compound & space group & functional & energy of formation [eV/atom] \\
\hline
AlB2-type YB2 & P6/mmm & r2SCAN meta-GGA & -0.6 \\